Calculated properties

| crystal | symmetry | method | density of states within about 0.2 eV of the Fermi level [states/eV per atom] |
|---|---|---|---|
| Mg2Na2CSe | Pmm2 | PBE+D3 | 0.066 |